Simulation summary

We ran r2SCAN+rVV10 on Tl₃AsS₃ (Cm) and found that its mass density is 6.45 g/cc, its decomposition energy ΔE_d (compound minus competing phases) is 340 meV atom⁻¹, its cohesive energy is 2.82 eV per atom and its N(E_F) is 0.02 per eV per atom. In the lab, Tl3AsS3 (ellisite, R3m) shows a density of 7.04 g/cm³ (X-ray density, X-ray diffraction).

We ran r2SCAN+rVV10 on Mg₃SbN (Pm-3m) and found that its mass density is 4.26 g/cc, its decomposition energy ΔE_d (compound minus competing phases) is -57 meV atom⁻¹ and its cohesive energy is 3.39 eV per atom.

When NaNd3Te4 (P63/mmc) is calculated with r2SCAN+rVV10, the mass density is 6.15 g/cc, the decomposition energy ΔE_d (compound minus competing phases) is 26 meV atom⁻¹ and the N(E_F) is 0.39 per eV per atom.

We ran r²SCAN on PrGaC (C2/m) and found that its mass density is 6.27 g/cc, its decomposition energy ΔE_d (compound minus competing phases) is -5 meV atom⁻¹ and its N(E_F) is 0.16 per eV per atom.

When Hf₂Mn₃Ir (P6₃/mmc) is calculated with r²SCAN, the mass density is 12.42 g/cc, the decomposition energy ΔE_d (compound minus competing phases) is 23 meV atom⁻¹, the cohesive energy is 5.39 eV per atom and the N(E_F) is 0.68 per eV per atom.

When ilmenite-type NaNbO₃ (R-3) is calculated with GGA-PBEsol, the mass density is 4.25 g/cc and the decomposition energy ΔE_d (compound minus competing phases) is -46 meV atom⁻¹. Experiment gives NaNbO3 (orthorhombic, Pbcm) a density of 4.55 g/cm³.

We ran r2SCAN+rVV10 on HgSbP (C2) and found that its mass density is 7.49 g/cc, its decomposition energy ΔE_d (compound minus competing phases) is 76 meV atom⁻¹, its cohesive energy is 2.29 eV per atom and its N(E_F) is 0.05 per eV per atom.

We ran r²SCAN on Ho₆ScSe₈ (Fm-3m) and found that its mass density is 7.60 g/cc, its decomposition energy ΔE_d (compound minus competing phases) is 6 meV atom⁻¹ and its N(E_F) is 0.37 per eV per atom.

When KSbS₂ (P2₁/c) is calculated with r2SCAN+rVV10, the mass density is 3.36 g/cc, the decomposition energy ΔE_d (compound minus competing phases) is 40 meV atom⁻¹ and the cohesive energy is 3.30 eV per atom. As measured, KSbS2 (C2/c) has a density of 3.19 g/cm³ (direct density measurement).

When BeCdSi2As4 (I-4) is calculated with r²SCAN, the mass density is 4.64 g/cc, the decomposition energy ΔE_d (compound minus competing phases) is 44 meV atom⁻¹ and the cohesive energy is 3.42 eV per atom.

We ran r²SCAN on Li₂NiSn₂ (I4₁/amd) and found that its mass density is 5.73 g/cc, its decomposition energy ΔE_d (compound minus competing phases) is -2 meV atom⁻¹, its cohesive energy is 3.20 eV per atom and its N(E_F) is 0.38 per eV per atom.

We ran r2SCAN+rVV10 on ZrNb₂O₆ (P4₂/mnm) (no spin) and found that its mass density is 5.67 g/cc and its cohesive energy is 7.11 eV per atom.

When Sr₂Bi₂Te₅ (P-3m1) is calculated with r2SCAN+rVV10, the mass density is 6.30 g/cc, the decomposition energy ΔE_d (compound minus competing phases) is 37 meV atom⁻¹ and the cohesive energy is 3.39 eV per atom.

When CaGa₂Al₂ (I4/mmm) is calculated with r²SCAN, the mass density is 3.94 g/cc, the decomposition energy ΔE_d (compound minus competing phases) is -36 meV atom⁻¹, the cohesive energy is 3.39 eV per atom and the N(E_F) is 0.31 per eV per atom.

When Sc₄Sb₃Te (P6₃/mmc) is calculated with r2SCAN+rVV10, the mass density is 5.54 g/cc, the decomposition energy ΔE_d (compound minus competing phases) is 1 meV atom⁻¹, the cohesive energy is 4.68 eV per atom and the N(E_F) is 0.33 per eV per atom.

When Na₈Cd (I4/mmm) is calculated with r2SCAN+rVV10, the mass density is 1.64 g/cc, the decomposition energy ΔE_d (compound minus competing phases) is 23 meV atom⁻¹, the cohesive energy is 1.15 eV per atom and the N(E_F) is 0.45 per eV per atom.

When V₄Zn₅ (I4/mmm) is calculated with r²SCAN, the mass density is 7.13 g/cc, the decomposition energy ΔE_d (compound minus competing phases) is 17 meV atom⁻¹, the cohesive energy is 2.98 eV per atom and the N(E_F) is 0.55 per eV per atom.

We ran r²SCAN on CaZnSiO₄·H₂O (Cc) and found that its mass density is 3.35 g/cc, its decomposition energy ΔE_d (compound minus competing phases) is -11 meV atom⁻¹ and its cohesive energy is 5.00 eV per atom. Experiment gives it a density of 3.3 g/cm³ (clinohedrite, single crystal).

When MgZn₂Te₃ (Cc) is calculated with r²SCAN, the mass density is 4.92 g/cc, the decomposition energy ΔE_d (compound minus competing phases) is 13 meV atom⁻¹ and the cohesive energy is 2.63 eV per atom.

We ran r²SCAN on Li2CoGa8 (P4/mmm) and found that its mass density is 6.11 g/cc, its decomposition energy ΔE_d (compound minus competing phases) is 62 meV atom⁻¹, its cohesive energy is 2.96 eV per atom and its N(E_F) is 0.29 per eV per atom.

We ran r²SCAN on Pd5Au3 (C222) and found that its mass density is 14.68 g/cc, its decomposition energy ΔE_d (compound minus competing phases) is 6 meV atom⁻¹, its cohesive energy is 3.92 eV per atom and its N(E_F) is 1.04 per eV per atom.

When C14 ZrAl2 (P63/mmc) is calculated with r²SCAN, the mass density is 4.58 g/cc, the decomposition energy ΔE_d (compound minus competing phases) is -56 meV atom⁻¹, the cohesive energy is 4.90 eV per atom and the N(E_F) is 0.30 per eV per atom. When it is measured, the density is 4.561 g/cm³ (X-ray density).

When MgCdSeS (Pca2₁) is calculated with r²SCAN, the mass density is 4.02 g/cc, the decomposition energy ΔE_d (compound minus competing phases) is 36 meV atom⁻¹ and the cohesive energy is 3.25 eV per atom.

We ran r²SCAN on K3Sr2SbO6 (C2/m) and found that its mass density is 4.25 g/cc, its decomposition energy ΔE_d (compound minus competing phases) is -21 meV atom⁻¹ and its cohesive energy is 4.32 eV per atom.